Computed values

HSE06 hybrid DFT predicts that the (110) surface plane of Au₂Ag₇Ga₂ (C2/m) (t_film = 9.3 Å) (remark: doubtful: it includes the strain energy of another functional's geometry) has a surface energy γ of 0.8 J m-2.
r2SCAN meta-GGA predicts that the (101) surface plane of Y₂ScCu₃ (P4/mmm) (t_film = 15.9 Å) has a surface energy γ of 1.6 J m-2.
r2SCAN meta-GGA gives the (110) surface plane of K₂LaO₆At (Fm3̄m) (t_film = 9.2 Å) a surface energy γ of 1.0 J m-2.
r2SCAN meta-GGA predicts that the (010) surface plane of Ba₃LaO₄ (C2/m) (t_film = 9.4 Å) has a surface energy γ of 0.8 J m-2.
optB88-vdW predicts that the (001) surface plane of TiSe₂ (Fd3̄m) (t_film = 7.5 Å) (remark: doubtful: it includes the strain energy of another functional's geometry) has a surface energy γ of 0.5 J m-2.
HSEsol gives the (100) surface plane of HfB (Cmcm) (t_film = 10.5 Å) (remark: doubtful: it includes the strain energy of another functional's geometry) a surface energy γ of 3.2 J m-2.
PET-MAD-S 1.6 (machine-learned potential) gives the (101̄1) surface plane of Ag₄Sn₂Se₅ (R3̄m) (t_film = 7.2 Å) a surface energy γ of 0.2 J m-2.
HSE06 hybrid DFT predicts that the (010) surface plane of ScHf₂NiCu₂Al₃ (Amm2) (t_film = 11.1 Å) (remark: doubtful: it includes the strain energy of another functional's geometry) has a surface energy γ of 2.2 J m-2.